BN (F4̄3m), N recoil, 32.6 eV PKA bonded to 4 B, 184-atom supercell, 0 K, recoil along [0.75 0.4 1], 54° from the direction to a bonded neighbor, impact parameter 0.9 Å relative to the N atom 2.4 Å ahead, single trajectory | DFT-r2SCAN (remark: not checked against measurements) | potential energy over the perfect crystal's (at the trajectory's highest frame) 26.56 eV
α-Al₂O₃(11̄02) following HF adsorption on the bare surface to θ = 1.6 nm⁻², removal of one surface atom as H2O(g), 1.22 nm² surface cell | RPBE//r2SCAN+rVV10 (remark: not checked against measurements; an upper bound) | removal energy (at the easiest site found, with any ligands taken from the surface) 1.78 eV
4H-SiC (P6₃mc), beryllium substitutional on carbon, 4H polytype, carbon k site, +3 charge state, spin-1/2, approximate point group C1 | PBEsol on HSE06 geometries | net spin on all the Be atoms 0.10 electrons | net spin on all the C atoms 0.30 electrons | net spin on all the Si atoms 0.61 electrons
clean GaAs(110), reaction H2Se(g) → SeH* + H* (dissociative adsorption; SeH goes to the Ga atom and H to the As atom) at two bonded surface atoms (bare Ga and bare As), 1.35 nm² cell | r2SCAN+rVV10 | zero-point correction to the activation barrier (from the adsorbed state) -0.07 eV | zero-point correction to the transition-state energy (relative to the separated reactants) -0.02 eV | zero-point correction to the adsorption energy before reaction 0.05 eV | zero-point correction to the reaction energy (from the separated reactants to the product) 0.06 eV
interstitial O near the interfaces of the Hf₀.₅Zr₀.₅O₂/SiO₂/Si(001) structure, 1.9 Å into the amorphous Hf0.5Zr0.5O2 from interface 2, the first interface of SiO2 with Hf0.5Zr0.5O2, bonded to 2 Hf + 1 O at charge 0, bonded to 2 Hf + 1 Zr at charge -2 | DFT-HSE06 (remark: one site in one model; one charge is only metastable; this method missed its lab check; includes rebonding) | mass-weighted displacement ΔQ between the charge states (0/-2) 19.3 amu^½ Å
hydroxylated monoclinic ZrO₂(1̄11), with 4.5 bridging OH per nm², reaction O-AlMe(OiPr)* + H2O → O-Al(OH)(OiPr)* + CH4 (co-reactant's ligand exchange; following O-H* + AlMe2(OiPr) → O-AlMe(OiPr)* + CH4; the grafted Al is bonded to two O of the surface), 1.33 nm² supercell | HSE06-D3(BJ)//r2SCAN+rVV10 (remark: r2SCAN+rVV10 missed its lab check on barriers; a higher saddle may lie on the way; the barrier may be largely the molecule's release from another site) | activation barrier (from the adsorbed state) 1.43 eV | transition-state energy (relative to the separated reactants) 0.20 eV | reverse barrier (from the adsorbed products) 1.84 eV
reaction Si3H8* → SiH3SiH2* + SiH3* on Ru/Si-terminated CsCl-type RuSi(110) precovered with 2.1 tmm per nm², 0.97 nm² cell, tmm: trimethylenemethane | rev-vdW-DF2 (remark: this method missed its lab check on clean surfaces' barriers; the barrier may be far too high, as the path may not begin at the reactant's lowest pose; the layer rearranges into a higher form than its reference, and a lower one may exist) | energy of the transition state relative to the gas-phase reactant -1.57 eV
rutile SnO₂ (P4₂/mnm), iridium substitutional on tin, most stable geometry for each charge state | DFT-r2SCAN (remark: not checked against measurements) | transition level above valence band (+1/0) 1.13 eV | pressure coefficient of the transition level's height above the valence band (+1/0) 8 meV/GPa | pressure coefficient of the transition level's depth below the conduction band (+1/0) 46 meV/GPa
Mo (Im-3m), ordered alloy with V on 1 of 16 Mo sites, neutral Mo15V cell of symmetry Pm-3m, in tension along [100], other stresses relaxed | DFT-r2SCAN | distance between the Mo-Mo neighbours that the load stretches most (at 0% tensile strain) 3.156 Å | distance between the Mo-Mo neighbours that the load stretches most (at 1% tensile strain) 3.188 Å | distance between the Mo-Mo neighbours that the load stretches most (at 2.5% tensile strain) 3.235 Å | distance between the Mo-Mo neighbours that the load stretches most (at 5% tensile strain) 3.315 Å | distance between the Mo-Mo neighbours that the load stretches most (at 7.5% tensile strain) 3.396 Å | distance between the Mo-Mo neighbours that the load stretches most (at 10% tensile strain) 3.482 Å
adsorbate-free AlN(112̄0), reaction AlCl3(g) → AlCl2* + Cl* (dissociative adsorption; AlCl2 goes to the N atom and Cl to the Al atom) at two bonded surface atoms (bare Al and bare N), 1.07 nm² supercell | r2SCAN+rVV10 | zero-point correction to the activation barrier (from the adsorbed state) -0.03 eV | zero-point correction to the transition-state energy (relative to the separated reactants) 0.01 eV | zero-point correction to the adsorption energy before reaction 0.05 eV | zero-point correction to the reaction energy (from the separated reactants to the product) 0.01 eV
amorphous SiO2 with 4.1 OH per nm², reaction O-H* + O-Pd(acac)* → (O)2Pd* + Hacac (later ligand exchange; following O-H* + Pd(acac)2 → O-Pd(acac)* + Hacac; the grafted Pd is bonded to one O and one OH of the surface), 1.45 nm² cell | r2SCAN+rVV10 (remark: one patch of a glass that a learned potential made; charges from the smooth valence density) | Bader charge of the reacting H atom at the transition state 0.68 e | Bader charge of the reacting Pd atom at the transition state 0.95 e
the gas-phase protolysis SiHCl(OH)2 + H2O → SiH(OH)3 + HCl | CCSD(T)//ωB97X-D3(BJ) | reaction enthalpy at 298 K -13.0 kJ/mol
rhombohedral perovskite LaAlO₃, germanium substitutional on aluminum | DFT-HSE06 | distance from the Ge atom to its nearest neighbour, O (charge +1) 1.88 Å | displacement of the Ge atom from the lattice site (charge +1) 0.00 Å | distance from the Ge atom to its nearest neighbour, O (charge -1) 2.10 Å | displacement of the Ge atom from the lattice site (charge -1) 0.00 Å
a-In–Ga–Zn–O with cation ratio In:Ga:Zn = 1:4:1, O atom (neighbours Ga at 1.83 Å (which has 4 O), Ga at 1.87 Å (4 O), In at 2.21 Å (6 O)), undefected host, quenched structure no. 4, broadening width 1 eV, energies corrected to reproduce the experimental peak in ZnO | LAK with a full core hole on r2SCAN geometries (remark: such values missed their lab check; a learned potential made the glass) | onset of the O K-edge absorption (where the cross-section reaches 0.25 Mb) 532.57 eV | centroid of the O K-edge absorption (over 528 to 548 eV) 538.51 eV | peak energy of the O K-edge absorption (1st of 3 peaks) 533.7 eV | peak energy of the O K-edge absorption (2nd of 3 peaks) 536.1 eV | peak energy of the O K-edge absorption (3rd of 3 peaks) 537.9 eV
first transition state in the aqueous cleavage of the Si-N bond of Si(SiH3)3-NHSiH3 (a cluster model of silicon-rich nitride) by HF with H3O⁺, 3 further explicit waters, etchant at 1 mol/L, its parts already together, associative path; at this point: Si-F forms and 2 H transfers | ωB97M-V/SMD//B3LYP-D4 | Si-N Wiberg bond order (bond to the leaving group) 0.57 | intrinsic atomic orbital charge on the central Si 0.33 e | intrinsic atomic orbital charge on the leaving N -0.93 e | Si-F Wiberg bond order (forming bond) 0.12
baddeleyite-type HfO₂, zirconium substitutional on hafnium complexed with a tin substitutional on hafnium, charge 0, atom: O with 1 Sn at 2.05 Å, 1 Zr at 2.07 Å and 1 Hf at 2.13 Å, 2.0 Å from the defect | HSE06 ΔSCF on r2SCAN geometries (remark: such values missed their lab check) | core-level O 1s binding-energy shift (relative to the same site in the perfect crystal) 0.04 eV | core-level O 1s binding-energy shift (relative to the mean over O's sites in the perfect crystal) -0.22 eV